[MACE-MPA-0 (machine-learned potential)] Y6AlSb2 in P-62m, No. 189, neutral Al antisite on the Sb site (Al_Sb), 27-atom supercell, referenced to the pure elements: defect formation energy = 1.79 eV
[DFT (r2SCAN)] TaCo6Al in P-6m2, neutral Ta-on-Co antisite (site 2 of 2), 24-atom cell, from the pure elements: defect formation energy = 0.48 eV
[DFT (r2SCAN)] PuOsB4 in Cmmm, No. 65, neutral native B interstitial (B_i), 24-atom supercell, referenced to the pure elements (remark: not the ground state; doubtful: it includes the strain energy of another functional's geometry): defect formation energy = 3.41 eV
[DFT (PBEsol)] Ta7Ir in Pm-3, No. 200, neutral Ta antisite on the Ir site (Ta_Ir), 32-atom supercell, Ir-rich conditions: defect formation energy = 2.53 eV
[r²SCAN+SOC] SrCu2SnSb2 in P-3m1, neutral Sb vacancy, 24-atom cell, from the pure elements (remark: doubtful: it includes the strain energy of another functional's geometry): defect formation energy = 2.35 eV
[DFT (PBEsol)] La9Co2Sn3 in P-3m1, No. 164, neutral Co vacancy (V_Co), 28-atom supercell, referenced to the pure elements: defect formation energy = 0.23 eV
[hybrid DFT (HSE06)] K2Cu3Se4O12 in P-1, No. 2, neutral Cu vacancy (V_Cu) (site 1 of 2), 42-atom supercell, referenced to the pure elements (remark: doubtful: it includes the strain energy of another functional's geometry): defect formation energy = 4.64 eV
[hybrid DFT (HSE06)] Pt4SSe4Te3 in Cm, No. 8, neutral S antisite on the Pt site (S_Pt) (next to 5 Se and 1 Te), 24-atom supercell, referenced to the pure elements (remark: doubtful: it includes the strain energy of another functional's geometry): defect formation energy = 2.94 eV
[hybrid DFT (HSE06)] MgH6Cu3O6Cl2 in P-3m1, neutral Cu vacancy, 36-atom cell, from the pure elements (remark: doubtful: it includes the strain energy of another functional's geometry): defect formation energy = 4.86 eV
[rev-vdW-DF2] Zr4IrGa in I422, No. 97, neutral Ga vacancy (V_Ga), 24-atom supercell, referenced to the pure elements (remark: doubtful: it includes the strain energy of another functional's geometry): defect formation energy = 2.56 eV
[hybrid DFT (HSE06)] In2CuAu3Sn3 in P3m1, No. 156, neutral Au antisite on the In site (Au_In) (4-fold site), 36-atom supercell, referenced to the pure elements (remark: doubtful: it includes the strain energy of another functional's geometry): defect formation energy = 0.48 eV
[hybrid DFT (HSE06)] In8P7As in Pmmm, neutral In vacancy (site 3 of 4), 32-atom cell, from the pure elements (remark: doubtful: it includes the strain energy of another functional's geometry): defect formation energy = 2.46 eV
[DFT (LDA)] InGa5P2As4 in Cm, No. 8, neutral As vacancy (V_As) (site 4 of 4), 36-atom supercell, referenced to the pure elements (remark: doubtful: it includes the strain energy of another functional's geometry): defect formation energy = 3.24 eV
[DFT (r2SCAN)] Rb2Po3 in Cc, No. 9, neutral Po vacancy (V_Po) (site 1 of 3), 30-atom supercell, Rb-rich conditions: defect formation energy = -0.47 eV
[DFT (PBEsol)] Pb4SSe2Te in R3m, No. 160, neutral Se antisite on the Te site (Se_Te), 32-atom supercell, referenced to the pure elements: defect formation energy = -0.30 eV
[DFT (r2SCAN)] CuSnSbSe3 in P21/m, neutral Sb-on-Se antisite (next to 3 Cu), 24-atom cell, from the pure elements: defect formation energy = 1.33 eV
[DFT (r2SCAN)] Ga2Al2AsSb3 in Cm, No. 8, neutral Sb vacancy (V_Sb) (site 5 of 6), 48-atom supercell, referenced to the pure elements (remark: doubtful): defect formation energy = 3.29 eV
[WC] Lu4PtCd in F-43m, No. 216, neutral Pt vacancy (V_Pt), 24-atom supercell, referenced to the pure elements (remark: doubtful: it includes the strain energy of another functional's geometry): defect formation energy = 3.57 eV
[DFT (PBEsol)] VCrIr6 in P-6m2, No. 187, neutral Ir vacancy (Vac_Ir) (site 1 of 2), 24-atom supercell, referenced to the pure elements: defect formation energy = 2.95 eV
[TM] Zr2VAl3 in R-3m, No. 166, neutral Al antisite on the Zr site (Al_Zr), 24-atom supercell, referenced to the pure elements (remark: doubtful: it includes the strain energy of another functional's geometry): defect formation energy = 0.90 eV
[optB88-vdW] CuCrO2 in C2/m, No. 12, neutral Cu antisite on the Cr site (Cu_Cr), 32-atom supercell, referenced to the pure elements (remark: doubtful: it includes the strain energy of another functional's geometry): defect formation energy = 3.99 eV
[DFT (PBEsol)] Ti8C3N2 in C2/m, No. 12, neutral Ti vacancy (V_Ti) (next to 2 C and 1 N), 26-atom supercell, referenced to the pure elements: defect formation energy = 4.27 eV
[MS0] Ti3MoNi2 in P4/mmm, No. 123, neutral Ti vacancy (V_Ti) (next to 8 Ni and 6 Ti), 24-atom supercell, referenced to the pure elements (remark: doubtful: it includes the strain energy of another functional's geometry): defect formation energy = 2.43 eV
[hybrid DFT (HSE06)] Fe2Co2PtNi in P3m1, neutral Co-on-Pt antisite, 36-atom cell, from the pure elements (remark: doubtful: it includes the strain energy of another functional's geometry): defect formation energy = -0.01 eV